Relaxed structures from a DFT study of a CuInP2S6-type monolayer of CuLaP2S6

They can include metastable forms, forms that only their symmetry keeps from distorting, and reference structures, such as a clean host or a free molecule. Many lattices were held, and may come from another functional.

A free-standing sheet (1 Cu, 1 La, 2 P and 6 S atoms), relaxed in r2SCAN+rVV10 with the lattice free:
10
Lattice="5.4457 -3.1441 0 5.4457 3.1441 0 0 0 18" pbc="T T F"
S 4.994 -1.258 7.306
S 1.859 -0.552 7.306
S 4.038 1.81 7.306
P 0 0 7.816
La 7.261 0 8.552
P 0 0 10.067
Cu 3.63 0 10.306
S 7.105 -2.099 10.689
S 9.157 0.915 10.689
S 5.521 1.184 10.689

A free-standing sheet (1 Cu, 1 La, 2 P and 6 S atoms), relaxed in r2SCAN+rVV10:
10
Lattice="5.4457 -3.1441 0 5.4457 3.1441 0 0 0 18" pbc="T T F"
S 5.192 -1.206 7.33
S 1.805 -0.749 7.33
S 3.894 1.955 7.33
P 0 0 7.876
Cu 3.63 0 9
La 7.261 0 9
P 0 0 10.124
S 3.894 -1.955 10.67
S 1.805 0.749 10.67
S 5.192 1.206 10.67

A free-standing sheet (1 Cu, 1 La, 2 P and 6 S atoms), relaxed in r2SCAN+rVV10:
10
Lattice="5.4457 -3.1441 0 5.4457 3.1441 0 0 0 18" pbc="T T F"
S 4.995 -1.258 7.313
S 1.857 -0.554 7.309
S 4.036 1.811 7.313
P -0.001 0 7.823
La 7.261 0.002 8.56
P 0.001 0 10.074
Cu 3.632 0 10.311
S 7.107 -2.1 10.694
S 9.158 0.915 10.695
S 5.52 1.184 10.696

A free-standing sheet (1 Cu, 1 La, 2 P and 6 S atoms), relaxed in r2SCAN+rVV10 with the lattice free:
10
Lattice="5.4502 -3.1467 0 5.4502 3.1467 0 0 0 18" pbc="T T F"
S 5.197 -1.208 7.331
S 1.806 -0.75 7.331
S 3.898 1.958 7.331
P 0 0 7.876
Cu 3.633 0 9
La 7.267 0 9
P 0 0 10.124
S 3.898 -1.958 10.669
S 1.806 0.75 10.669
S 5.197 1.208 10.669

A free-standing sheet (1 Cu, 1 La, 2 P and 6 S atoms), relaxed in r2SCAN+rVV10:
10
Lattice="5.4457 -3.1441 0 5.4457 3.1441 0 0 0 18" pbc="T T F"
S 5.171 -1.2 7.327
S 1.744 -0.758 7.309
S 3.847 1.959 7.316
P 10.854 -0.011 7.875
Cu 3.976 0 9
La 7.249 0 9
P 10.854 0.011 10.125
S 3.847 -1.959 10.684
S 1.744 0.758 10.691
S 5.171 1.2 10.673

A free-standing sheet (1 Cu, 1 La, 2 P and 6 S atoms), relaxed in r2SCAN+rVV10:
10
Lattice="5.4457 -3.1441 0 5.4457 3.1441 0 0 0 18" pbc="T T F"
S 5.301 -1.325 7.173
S 1.856 -0.839 7.294
S 3.922 1.867 7.464
P 5.501 3.096 7.873
Cu 3.233 0 9
La 7.174 0 9
P 5.501 -3.096 10.127
S 3.922 -1.867 10.536
S 1.856 0.839 10.706
S 5.301 1.325 10.827

A free-standing sheet (1 Cu, 1 La, 2 P and 6 S atoms), relaxed in r2SCAN+rVV10 while held at one point of the path of reversal:
10
Lattice="5.4457 -3.1441 0 5.4457 3.1441 0 0 0 18" pbc="T T F"
S 5.298 -1.323 7.192
S 1.853 -0.837 7.307
S 3.921 1.868 7.482
P 5.499 3.097 7.89
Cu 3.234 -0.014 9.016
La 7.175 0.002 9.016
P 5.502 -3.095 10.143
S 3.922 -1.866 10.553
S 1.858 0.839 10.719
S 5.303 1.328 10.846

A free-standing sheet (2 Cu, 2 La, 4 P and 12 S atoms), relaxed in r2SCAN+rVV10:
20
Lattice="5.4457 -3.1441 0 10.8914 6.2881 0 0 0 18" pbc="T T F"
S 9.56 5.364 6.629
S 5.89 -1.198 6.875
S 1.977 -1.114 6.867
P 0.297 -0.038 7.383
S 10.409 1.824 7.532
Cu 3.926 -0.47 7.862
S 3.878 1.833 7.937
S 7.284 2.648 8.045
P 10.769 0.05 8.378
La 12.926 2.774 8.598
La 6.831 0.005 9.402
P 10.996 6.207 9.622
S 4.097 -1.8 9.955
Cu 8.52 3.164 10.136
S 10.539 4.275 10.063
S 1.821 0.494 10.468
P 10.71 0.238 10.617
S 8.938 1.155 11.133
S 12.355 1.358 11.125
S 5.311 1.528 11.37

A free-standing sheet (2 Cu, 2 La, 4 P and 12 S atoms), relaxed in r2SCAN+rVV10:
20
Lattice="5.4457 -3.1441 0 10.8914 6.2881 0 0 0 18" pbc="T T F"
S 4.994 -1.258 7.309
S 1.859 -0.552 7.309
S 4.038 1.81 7.309
S 10.44 1.886 7.309
S 7.305 2.592 7.309
S 9.484 4.954 7.309
P 0 0 7.819
P 5.446 3.144 7.819
La 7.261 0 8.555
La 12.707 3.144 8.555
P 0 0 10.07
P 5.446 3.144 10.07
Cu 3.63 0 10.309
Cu 9.076 3.144 10.309
S 7.105 -2.099 10.691
S 9.157 0.915 10.691
S 12.551 1.045 10.691
S 5.521 1.184 10.691
S 14.603 4.059 10.691
S 10.966 4.328 10.691

A free-standing sheet (1 Cu, 1 La, 2 P and 6 S atoms), relaxed in r2SCAN with the lattice free:
10
Lattice="5.4759 -3.1615 0 5.4759 3.1615 0 0 0 18" pbc="T T F"
S 5.054 -1.268 7.355
S 1.851 -0.582 7.355
S 4.047 1.85 7.355
P 0 0 7.867
La 7.301 0 8.633
P 0 0 10.122
Cu 3.651 0 10.385
S 7.143 -2.129 10.749
S 9.224 0.927 10.749
S 5.536 1.202 10.749

A free-standing sheet (1 Cu, 1 La, 2 P and 6 S atoms), relaxed in r2SCAN:
10
Lattice="5.4759 -3.1615 0 5.4759 3.1615 0 0 0 18" pbc="T T F"
S 5.229 -1.221 7.334
S 1.804 -0.756 7.334
S 3.919 1.977 7.334
P 0 0 7.877
Cu 3.651 0 9
La 7.301 0 9
P 0 0 10.123
S 3.919 -1.977 10.666
S 1.804 0.756 10.666
S 5.229 1.221 10.666

A free-standing sheet (1 Cu, 1 La, 2 P and 6 S atoms), relaxed in r2SCAN:
10
Lattice="5.4759 -3.1615 0 5.4759 3.1615 0 0 0 18" pbc="T T F"
S 5.054 -1.268 7.307
S 1.85 -0.582 7.304
S 4.046 1.849 7.308
P 0 0 7.818
La 7.301 0.001 8.584
P 0.001 0 10.074
Cu 3.652 0 10.338
S 7.143 -2.129 10.7
S 9.225 0.927 10.7
S 5.537 1.202 10.701

A free-standing sheet (1 Cu, 1 La, 2 P and 6 S atoms), relaxed in r2SCAN with the lattice free:
10
Lattice="5.4789 -3.1633 0 5.4789 3.1633 0 0 0 18" pbc="T T F"
S 5.232 -1.222 7.335
S 1.804 -0.756 7.335
S 3.922 1.979 7.335
P 0 0 7.878
Cu 3.653 0 9
La 7.305 0 9
P 0 0 10.122
S 3.922 -1.979 10.665
S 1.804 0.756 10.665
S 5.232 1.222 10.665

A free-standing sheet (1 Cu, 1 La, 2 P and 6 S atoms), relaxed in r2SCAN:
10
Lattice="5.4759 -3.1615 0 5.4759 3.1615 0 0 0 18" pbc="T T F"
S 5.206 -1.215 7.329
S 1.729 -0.771 7.304
S 3.864 1.98 7.32
P 10.907 -0.014 7.875
Cu 4.059 0 9
La 7.29 0 9
P 10.907 0.014 10.125
S 3.864 -1.98 10.68
S 1.729 0.771 10.696
S 5.206 1.215 10.671

A free-standing sheet (1 Cu, 1 La, 2 P and 6 S atoms), relaxed in r2SCAN:
10
Lattice="5.4759 -3.1615 0 5.4759 3.1615 0 0 0 18" pbc="T T F"
S 5.343 -1.338 7.18
S 1.855 -0.845 7.299
S 3.948 1.891 7.461
P 5.53 3.115 7.874
Cu 3.227 0 9
La 7.228 0 9
P 5.53 -3.115 10.126
S 3.948 -1.891 10.539
S 1.855 0.845 10.701
S 5.343 1.338 10.82

A free-standing sheet (1 Cu, 1 La, 2 P and 6 S atoms), relaxed in r2SCAN while held at one point of the path of reversal:
10
Lattice="5.4759 -3.1615 0 5.4759 3.1615 0 0 0 18" pbc="T T F"
S 5.342 -1.334 7.199
S 1.852 -0.844 7.313
S 3.948 1.893 7.477
P 5.529 3.117 7.891
Cu 3.227 -0.016 9.017
La 7.229 0.004 9.017
P 5.531 -3.114 10.142
S 3.949 -1.89 10.557
S 1.857 0.845 10.715
S 5.343 1.34 10.838

A free-standing sheet (2 Cu, 2 La, 4 P and 12 S atoms), relaxed in r2SCAN:
20
Lattice="5.4759 -3.1615 0 10.9518 6.323 0 0 0 18" pbc="T T F"
S 9.621 5.369 6.653
S 5.898 -1.226 6.899
S 1.971 -1.121 6.881
P 0.283 -0.06 7.424
S 10.465 1.861 7.54
Cu 3.956 -0.291 7.566
S 3.812 1.923 7.891
S 7.237 2.612 7.972
P 10.805 0.056 8.326
La 13.004 2.748 8.592
La 6.829 -0.011 9.408
P 11.074 6.224 9.674
S 4.12 -1.911 10.027
S 10.711 4.263 10.109
Cu 8.722 3.281 10.434
S 1.855 0.509 10.46
P 10.758 0.215 10.575
S 8.996 1.146 11.118
S 12.417 1.334 11.1
S 5.315 1.532 11.346

A free-standing sheet (2 Cu, 2 La, 4 P and 12 S atoms), relaxed in r2SCAN:
20
Lattice="5.4759 -3.1615 0 10.9518 6.323 0 0 0 18" pbc="T T F"
S 5.054 -1.268 7.303
S 1.851 -0.582 7.303
S 4.047 1.85 7.303
S 10.53 1.894 7.303
S 7.327 2.58 7.303
S 9.523 5.011 7.303
P 0 0 7.815
P 5.476 3.162 7.815
La 7.301 0 8.58
La 12.777 3.162 8.58
P 0 0 10.07
P 5.476 3.162 10.07
Cu 3.651 0 10.332
Cu 9.127 3.162 10.332
S 7.143 -2.129 10.697
S 9.224 0.927 10.697
S 12.619 1.032 10.697
S 5.536 1.202 10.697
S 14.7 4.089 10.697
S 11.012 4.363 10.697

A free-standing sheet (1 Cu, 1 La, 2 P and 6 S atoms), relaxed in PBEsol with the lattice free:
10
Lattice="5.3857 -3.1094 0 5.3857 3.1094 0 0 0 18" pbc="T T F"
S 4.884 -1.224 7.387
S 1.884 -0.508 7.387
S 4.004 1.732 7.387
P 0 0 7.884
La 7.181 0 8.58
P 0 0 10.127
Cu 3.59 0 10.341
S 7.042 -2.039 10.742
S 9.016 0.899 10.742
S 5.485 1.14 10.742

A free-standing sheet (1 Cu, 1 La, 2 P and 6 S atoms), relaxed in PBEsol:
10
Lattice="5.3857 -3.1094 0 5.3857 3.1094 0 0 0 18" pbc="T T F"
S 5.11 -1.164 7.335
S 1.823 -0.734 7.335
S 3.839 1.898 7.335
P 0 0 7.875
Cu 3.59 0 9
La 7.181 0 9
P 0 0 10.125
S 3.839 -1.898 10.665
S 1.823 0.734 10.665
S 5.11 1.164 10.665

A free-standing sheet (1 Cu, 1 La, 2 P and 6 S atoms), relaxed in PBEsol:
10
Lattice="5.3857 -3.1094 0 5.3857 3.1094 0 0 0 18" pbc="T T F"
S 4.882 -1.225 7.328
S 1.881 -0.509 7.321
S 4.002 1.731 7.33
P 5.385 3.109 7.823
La 7.179 0.002 8.519
P 0.002 0 10.066
Cu 3.593 0 10.28
S 7.044 -2.039 10.679
S 9.018 0.899 10.68
S 5.487 1.141 10.683

A free-standing sheet (1 Cu, 1 La, 2 P and 6 S atoms), relaxed in PBEsol with the lattice free:
10
Lattice="5.3983 -3.1167 0 5.3983 3.1167 0 0 0 18" pbc="T T F"
S 5.123 -1.169 7.339
S 1.824 -0.735 7.339
S 3.849 1.905 7.339
P 0 0 7.876
Cu 3.599 0 9
La 7.198 0 9
P 0 0 10.124
S 3.849 -1.905 10.661
S 1.824 0.735 10.661
S 5.123 1.169 10.661

A free-standing sheet (1 Cu, 1 La, 2 P and 6 S atoms), relaxed in PBEsol:
10
Lattice="5.3857 -3.1094 0 5.3857 3.1094 0 0 0 18" pbc="T T F"
S 5.096 -1.156 7.338
S 1.792 -0.73 7.332
S 3.812 1.907 7.319
P 10.749 -0.004 7.874
Cu 3.79 0 9
La 7.173 0 9
P 10.749 0.004 10.126
S 3.812 -1.907 10.681
S 1.792 0.73 10.668
S 5.096 1.156 10.662

A free-standing sheet (1 Cu, 1 La, 2 P and 6 S atoms), relaxed in PBEsol:
10
Lattice="5.3857 -3.1094 0 5.3857 3.1094 0 0 0 18" pbc="T T F"
S 5.236 -1.315 7.135
S 1.877 -0.845 7.286
S 3.862 1.797 7.505
P 5.451 3.047 7.872
Cu 3.193 0 9
La 7.04 0 9
P 5.451 -3.047 10.128
S 3.862 -1.797 10.495
S 1.877 0.845 10.714
S 5.236 1.315 10.865

A free-standing sheet (1 Cu, 1 La, 2 P and 6 S atoms), relaxed in PBEsol while held at one point of the path of reversal:
10
Lattice="5.3857 -3.1094 0 5.3857 3.1094 0 0 0 18" pbc="T T F"
S 5.235 -1.313 7.155
S 1.876 -0.844 7.3
S 3.861 1.798 7.523
P 5.45 3.048 7.89
Cu 3.193 -0.006 9.016
La 7.042 0.002 9.016
P 5.452 -3.047 10.145
S 3.862 -1.798 10.513
S 1.878 0.846 10.73
S 5.238 1.315 10.883

A free-standing sheet (2 Cu, 2 La, 4 P and 12 S atoms), relaxed in PBEsol:
20
Lattice="5.3857 -3.1094 0 10.7714 6.2189 0 0 0 18" pbc="T T F"
S 9.438 5.282 6.621
S 5.855 -1.177 6.846
S 12.753 5.063 6.842
P 0.311 -0.055 7.365
S 10.276 1.851 7.564
Cu 3.898 -0.502 7.848
S 3.825 1.788 7.953
S 7.243 2.664 8.077
P 10.641 0.066 8.398
La 12.811 2.724 8.622
La 6.725 0.019 9.378
P 10.893 6.139 9.602
S 4.071 -1.724 9.923
S 10.408 4.206 10.047
Cu 8.387 3.124 10.151
S 1.851 0.497 10.436
P 10.568 0.242 10.635
S 8.78 1.138 11.158
S 12.21 1.373 11.154
S 5.241 1.487 11.379

A free-standing sheet (2 Cu, 2 La, 4 P and 12 S atoms), relaxed in PBEsol:
20
Lattice="5.3857 -3.1094 0 10.7714 6.2189 0 0 0 18" pbc="T T F"
S 4.884 -1.224 7.323
S 1.884 -0.508 7.323
S 4.004 1.732 7.323
S 10.269 1.885 7.323
S 7.269 2.602 7.323
S 9.39 4.841 7.323
P 0 0 7.82
P 5.386 3.109 7.82
La 7.181 0 8.515
La 12.567 3.109 8.515
P 0 0 10.063
P 5.386 3.109 10.063
Cu 3.59 0 10.277
Cu 8.976 3.109 10.277
S 7.042 -2.039 10.677
S 9.016 0.899 10.677
S 5.485 1.14 10.677
S 12.427 1.071 10.677
S 14.402 4.008 10.677
S 10.871 4.249 10.677

A free-standing sheet (1 Cu, 1 La, 2 P and 6 S atoms), relaxed in LDA with the lattice free:
10
Lattice="5.3299 -3.0772 0 5.3299 3.0772 0 0 0 18" pbc="T T F"
S 4.792 -1.21 7.409
S 1.886 -0.468 7.409
S 3.981 1.678 7.409
P 0 0 7.901
La 7.107 0 8.543
P 0 0 10.129
Cu 3.553 0 10.346
S 6.977 -1.997 10.724
S 8.901 0.886 10.724
S 5.442 1.111 10.724

A free-standing sheet (1 Cu, 1 La, 2 P and 6 S atoms), relaxed in LDA:
10
Lattice="5.3299 -3.0772 0 5.3299 3.0772 0 0 0 18" pbc="T T F"
S 4.79 -1.211 7.347
S 1.883 -0.47 7.34
S 3.979 1.676 7.351
P 5.329 3.076 7.837
La 7.104 0.002 8.48
P 0.002 0.001 10.066
Cu 3.557 0.001 10.282
S 6.98 -1.997 10.659
S 8.902 0.887 10.66
S 5.444 1.112 10.664

A free-standing sheet (1 Cu, 1 La, 2 P and 6 S atoms), relaxed in LDA with the lattice free:
10
Lattice="5.3444 -3.0856 0 5.3444 3.0856 0 0 0 18" pbc="T T F"
S 5.054 -1.146 7.35
S 1.825 -0.718 7.35
S 3.81 1.864 7.35
P 0 0 7.879
Cu 3.563 0 9
La 7.126 0 9
P 0 0 10.121
S 3.81 -1.864 10.65
S 1.825 0.718 10.65
S 5.054 1.146 10.65

A free-standing sheet (1 Cu, 1 La, 2 P and 6 S atoms), relaxed in LDA:
10
Lattice="5.3299 -3.0772 0 5.3299 3.0772 0 0 0 18" pbc="T T F"
S 5.034 -1.135 7.35
S 1.818 -0.713 7.347
S 3.792 1.861 7.338
P 10.655 0.001 7.877
Cu 3.593 0 9
La 7.107 0 9
P 10.655 -0.001 10.123
S 3.792 -1.861 10.662
S 1.818 0.713 10.653
S 5.034 1.135 10.65

A free-standing sheet (1 Cu, 1 La, 2 P and 6 S atoms), relaxed in LDA:
10
Lattice="5.3299 -3.0772 0 5.3299 3.0772 0 0 0 18" pbc="T T F"
S 5.171 -1.316 7.113
S 1.886 -0.844 7.293
S 3.821 1.747 7.539
P 5.403 3.003 7.875
Cu 3.169 0 9
La 6.909 0 9
P 5.403 -3.003 10.125
S 3.821 -1.747 10.461
S 1.886 0.844 10.707
S 5.171 1.316 10.887

A free-standing sheet (1 Cu, 1 La, 2 P and 6 S atoms), relaxed in LDA while held at one point of the path of reversal:
10
Lattice="5.3299 -3.0772 0 5.3299 3.0772 0 0 0 18" pbc="T T F"
S 5.168 -1.315 7.132
S 1.884 -0.843 7.307
S 3.82 1.746 7.558
P 5.402 3.003 7.892
Cu 3.169 -0.005 9.015
La 6.909 0.002 9.016
P 5.404 -3.003 10.143
S 3.821 -1.747 10.479
S 1.888 0.845 10.722
S 5.174 1.317 10.906

A free-standing sheet (2 Cu, 2 La, 4 P and 12 S atoms), relaxed in LDA:
20
Lattice="5.3299 -3.0772 0 10.6599 6.1545 0 0 0 18" pbc="T T F"
S 9.337 5.173 6.663
S 5.791 -1.181 6.834
S 12.639 4.986 6.85
P 0.315 -0.078 7.371
S 10.156 1.873 7.59
Cu 3.867 -0.497 7.845
S 3.786 1.769 7.929
S 7.187 2.674 8.093
P 10.524 0.084 8.4
La 12.688 2.696 8.66
La 6.651 0.028 9.34
P 0.141 -0.076 9.6
S 4.053 -1.671 9.907
S 10.299 4.163 10.071
Cu 8.296 3.1 10.155
S 1.874 0.499 10.41
P 10.435 0.234 10.629
S 8.658 1.13 11.15
S 12.072 1.347 11.166
S 5.142 1.441 11.336

A free-standing sheet (2 Cu, 2 La, 4 P and 12 S atoms), relaxed in LDA:
20
Lattice="5.3299 -3.0772 0 10.6599 6.1545 0 0 0 18" pbc="T T F"
S 4.792 -1.21 7.343
S 1.886 -0.468 7.343
S 3.981 1.678 7.343
S 10.122 1.867 7.343
S 7.216 2.609 7.343
S 9.311 4.755 7.343
P 0 0 7.834
P 5.33 3.077 7.834
La 7.107 0 8.476
La 12.437 3.077 8.476
P 0 0 10.063
P 5.33 3.077 10.063
Cu 3.553 0 10.279
Cu 8.883 3.077 10.279
S 6.977 -1.997 10.657
S 8.901 0.886 10.657
S 5.442 1.111 10.657
S 12.307 1.081 10.657
S 14.23 3.963 10.657
S 10.772 4.188 10.657

A free-standing sheet (2 Cu, 2 La, 4 P and 12 S atoms), loosely relaxed in r2SCAN+rVV10:
20
Lattice="5.4457 -3.1441 0 10.8914 6.2881 0 0 0 18" pbc="T T F"
S 4.091 2.258 6.629
S 11.314 1.982 6.875
S 7.4 2.066 6.867
P 5.722 3.143 7.382
S 4.945 -1.285 7.529
Cu 9.346 2.697 7.872
S 9.307 5.009 7.938
S 1.819 -0.46 8.048
P 5.302 -3.059 8.378
La 7.46 -0.333 8.598
La 12.252 3.189 9.402
P 5.526 3.1 9.622
S 9.518 1.384 9.952
Cu 3.043 0.049 10.128
S 5.065 1.17 10.063
S 7.241 3.678 10.471
P 5.241 -2.868 10.618
S 3.47 -1.953 11.133
S 6.886 -1.749 11.126
S 10.735 4.71 11.372

A free-standing sheet (2 Cu, 2 La, 4 P and 12 S atoms), loosely relaxed in r2SCAN+rVV10:
20
Lattice="10.8914 -6.2881 0 5.4457 3.1441 0 0 0 18" pbc="T T F"
S 9.186 -0.869 6.941
S 5.546 -1.141 7.043
S 12.61 -0.996 7.212
S 1.685 -0.971 7.527
S 10.984 -4.302 7.646
P 5.441 -3.092 7.63
Cu 9.104 -3.041 7.627
S 3.787 2.171 7.892
Cu 3.768 -0.14 8.144
P 0.085 0.027 8.319
La 7.306 -0.249 9.286
La 12.666 -2.759 9.631
P 10.624 0.076 9.883
S 3.961 -1.509 10.249
S 9.835 -1.731 10.3
P 0.284 0.08 10.551
S 7.013 -2.919 10.674
S 1.987 1.044 11.013
S 9.544 -5.17 11.145
S 5.733 1.297 11.118
